Computed values

CCSD(T)//ωB97X-D3(BJ) gives the reaction MoO(NH2)2(g) → MoO(NH2)(g) + NH2(g) (remark: not checked against measurements; some of this molecule's thresholds have a large triples correction; a ground state's spin is unsure) an energy required to break the bond at T = 0 K of 3.73 eV.